{"compound": "the reaction Ru(Cp)* → Ru(cyclo[CCHCHCHCH])* + H* on Ru(0001) precovered with 3.9 CN per nm²", "system": "1.02 nm² cell", "method": "r2SCAN+rVV10//rev-vdW-DF2", "remark": "the same calculation in rev-vdW-DF2 missed its lab check on clean surfaces' barriers", "activation barrier from the adsorbed reactant [eV]": 1.05, "reverse activation barrier from the separately adsorbed products [eV]": 0.96}
{"compound": "AlF3* → AlF2* + F* on Mo(111)", "method": "optB88-vdW//rev-vdW-DF2", "remark": "the same calculation in rev-vdW-DF2 missed its lab check", "activation barrier from the adsorbed reactant [eV]": 0.89, "energy of the transition state relative to the gas-phase reactant [eV]": -2.31}